First-principles data

Task: estimate the PBEsol on r2SCAN+rVV10 geometries result for Sc in place of Hf at the 180° domain wall on (100) in polar orthorhombic (Pca21) HfO2 (with the tetragonal pattern reversed and the polar layers in register, charge -1, defect at (0, 0, 0) of the non-polar parent's cell, one defect per 51 Å² of wall) (remark: not checked against measurements; uncorrected for its images' field, which can attract the wall).
Answer: domain-wall binding energy of the defect (positive = bound) 0.086 eV and absolute domain-to-domain energy difference of the defect 0.000 eV

Task: estimate the r2SCAN on r2SCAN+rVV10 geometries result for an O-site vacancy at the (010)-plane 180° domain wall in Pca2₁ orthorhombic HfO$_2$ (with the tetragonal pattern reversed and the polar layers in register, which is locally Pbca, at +1% biaxial strain across the polar axis, charge 0, defect at (0.25, 0.75, 0.25) of the non-polar parent's cell, 3-fold O site, one defect per 53 Å² of wall) (remark: not checked against measurements).
Answer: domain-wall binding energy of the defect (positive = bound) 0.010 eV and absolute domain-to-domain energy difference of the defect 0.000 eV